First-principles data

Crystal; Space group; Case; Functional; Remark; Result
1T'-tantalum ditelluride; -; (001) biaxial strain, ε = +2.4%; PBE+D3(BJ); -; "longest distance from Te to its first shell of neighbours 2.892 Å; strain normal to the (001) plane -0.739 %"
ordered W0.5Mo0.5S0.5Te1.5; Pmc21, No. 26; -; rev-vdW-DF2; -; longest distance from Te to its first shell of neighbours 2.742 Å
Sn6SSe3Te2; C2/m; +1.2% biaxial strain in the (001) plane; r²SCAN; -; "longest distance from Te to its first shell of neighbours 3.233 Å; strain normal to the (001) plane -0.992 %"
lanthanum yttrium telluride LaYTe6; Amm2, No. 38; (001) biaxial strain, ε = +0.5%; PBE+D3(BJ); -; "longest distance from Te to its first shell of neighbours 3.376 Å; strain normal to the (001) plane -0.301 %"
HfSeTe; P2/m, No. 10; -2.4% [100] uniaxial strain; PBE+D3(BJ); -; "longest distance from Te to its first shell of neighbours 2.863 Å; mean transverse strain 0.220 %"
ordered PbGeSe1.5Te1.5; Cm, No. 8; (001) biaxial strain, ε = +3%; rVV10; -; "longest distance from Te to its first shell of neighbours 3.699 Å; strain normal to the (001) plane -4.521 %"
MnOTe; Imm2; -1% biaxial strain in the (001) plane; PBEsol; -; "longest distance from Te to its first shell of neighbours 2.677 Å; strain normal to the (001) plane 0.873 %"
platinum palladium telluride PtPdTe4; P21/c, No. 14; -2.4% [001] uniaxial strain; r²SCAN; -; "longest distance from Te to its first shell of neighbours 3.054 Å; mean transverse strain 0.826 %"
ordered PdTe0.5Se1.5; Pc, No. 7; (001) biaxial strain, ε = -1.5%; rev-vdW-DF2; -; "longest distance from Te to its first shell of neighbours 2.734 Å; strain normal to the (001) plane 2.423 %"
ordered Mg0.4Cd0.2Zn0.4Te; Imm2, No. 44; (010) biaxial strain, ε = -0.75%; r²SCAN; -; "longest distance from Te to its first shell of neighbours 2.815 Å; strain normal to the (010) plane 0.617 %"
AuGaSeTe; R3m, No. 160; (0001) biaxial strain, ε = +1%; PBEsol; doubtful; longest distance from Te to its first shell of neighbours 2.897 Å
Cd4SSeTe2; Pm; +1% uniaxial strain along [010]; PBE; -; "longest distance from Te to its first shell of neighbours 2.860 Å; mean transverse strain -0.332 %"
Zn5SSe2Te2; Imm2; -2.4% uniaxial strain along [100]; r²SCAN; -; "longest distance from Te to its first shell of neighbours 2.602 Å; mean transverse strain 0.685 %"
CuGaSTe; I212121, No. 24; (010) biaxial strain, ε = -2.4%; PBE; -; "longest distance from Te to its first shell of neighbours 2.606 Å; strain normal to the (010) plane 2.748 %"
In2TeS; Ima2; at 1 GPa; r²SCAN; -; "longest distance from Te to its first shell of neighbours 2.816 Å; change in volume -3.764 %"
ordered GeS0.2Te0.8; Cm, No. 8; (001) biaxial strain, ε = +2.4%; r²SCAN; -; "longest distance from Te to its first shell of neighbours 3.450 Å; strain normal to the (001) plane -1.881 %"